Simulation summary

* Mn substituting for Ni at the Σ5 (210)[001] symmetric tilt grain boundary in CsCl-type NiAl, one solute atom per 0.73 nm²: RPBE (remark: not checked against measurements) Rice-Wang strengthening energy per solute atom (positive = strengthening, negative = embrittling), solute in its most stable site on either fracture surface -0.52 eV
* Cl-on-Si substitution at the tetragonal-MoSi$_2$(110)/wurtzite-AlN(000$\bar{1}$) coincidence interface, N-terminated on the AlN side, solute coverage 1 atom per 0.71 nm², 4:9 coincidence cell, 0.1° rotation, AlN strained -2.8% and -3.1%: DFT-PBEsol (remark: the same calculation in r2SCAN missed its lab check; an idealized interface, with no sites tried inside the AlN; the conductor would break within itself first; the fracture surfaces are metastable) Rice-Wang change in work of separation per solute atom, solute on the MoSi$_2$ fracture surface (negative if embrittling) -3.34 eV